r²SCAN ΔSCF on r²SCAN+rVV10 geometries gives a surface Al atom (bonded to 5 O, and to O of the adsorbate; 1.6 Å below the adsorbate-free surface's top heavy atom) beside intact adsorbed acetylacetone (enol) on hydroxylated α-Al2O3(1-102), with 4.1 terminal OH and 4.1 bridging OH per nm² (coverage 0.82 per nm²) (remark: its calibration, in a metal, may not carry over; at best metastable, as a reacted form is lower) a core-level Al 2p3/2 binding energy (from the vacuum level of the adsorbate-free surface, calibrated to one measured line) of 79.07 eV. r²SCAN ΔSCF on r²SCAN+rVV10 geometries gives a surface Al atom (bonded to 3 N, and to C of the adsorbate; 1.7 Å below the adsorbate-free surface's top heavy atom; Al-N 1.88 Å, Al-adsorbate C 2.13 Å) beside intact adsorbed GaMe3 on AlN(0001) with 75% F coverage relative to the top-layer Al sites (surface coverage 1.00 nm⁻²) (remark: its lab check passed, but had no case like this; the slab has an unscreened polarization field; the slab's own field lowers the top's lines by roughly 0.55 eV against the substrate's; its calibration, in a metal, may not carry over; at best metastable, as a reacted form is lower; a bond of the surface opens) a core-level Al 2p3/2 binding energy (from the vacuum level of the adsorbate-free surface, calibrated to one measured line) of 80.40 eV.